Crystal & Space group & Case & Method & Remark & Result \\
\hline
TiAl3-type TaNi₃ & - & (001) in-plane biaxial strain of -2.4% & r2SCAN meta-GGA & without LO-TO splitting & highest optical phonon frequency at Γ 277 cm-1 \\
CaZn3Te4 & P-4m2 & - & DFT (PBEsol) & - & lowest zone-center optical phonon frequency (negative if imaginary) 21.58 cm-1 \\